formula; case; method; remark; Ga 2p3/2 core-level binding energy (CLBE, from the surface's pre-adsorption vacuum level, aligned to one measured peak) [eV]
hydroxylated β-Ga2O3(010) (5.8 terminal OH/nm², 5.8 bridging OH/nm²); "surface Ga atom (bonded to 5 O, and to N of the adsorbate; 1.6 Å below the adsorbate-free surface's top heavy atom) beside the adsorbed product of the step O-H* + ZrCp(NMe2)3 → O-Zr(C5H5)(NMe2)2* + HNMe2, coverage 0.73 × 10¹⁴ cm⁻²"; HSE06 ΔSCF on r²SCAN+rVV10 geometries; "its lab check passed, but had no case like this; its calibration, in a metal, may not carry over; the product may have lower forms"; 1122.40
clean GaAs(110); "surface Ga atom (bonded to 3 As, and to Cl and Zr of the adsorbate; 0.6 Å below the adsorbate-free surface's top heavy atom) beside intact adsorbed ZrCl4, coverage 0.74 × 10¹⁴ cm⁻²"; PBEsol ΔSCF on r²SCAN+rVV10 geometries; "its lab check passed, but had no case like this; its calibration, in a metal, may not carry over"; 1121.90
GaN(10-10), with one NH2 on each top Ga and one H on each top N; "Ga atom (in C2H6Ga; bonded to 2 C, and to 2 N of the surface) of the adsorbed product of the step N-H* + GaMe3 → N-GaMe2* + CH4, coverage 1.01 per nm²"; HSE06 ΔSCF on r²SCAN+rVV10 geometries; "its lab check passed, but had no case like this; its calibration, in a metal, may not carry over; the product may have lower forms"; 1121.02